Calculated properties

an N vacancy near the interface of SiO2 on Si3N4 (model 2), 2.2 Å into the amorphous Si3N4 from interface 2, at a site bonded to 3 Si / HSE06 (remark: one site in one model; a metastable level; the glass itself may hold the carrier; the defect moves or rebonds away from this site; this method missed its lab check; includes rebonding) / vertical transition level relative to the a-Si3N4 valence band maximum, q = -3 → -2: 2.92 eV / lattice relaxation energy following the vertical -3 → -2 transition: 1.10 eV / total mass-weighted displacement, -2/-3: 14.6 amu^½ Å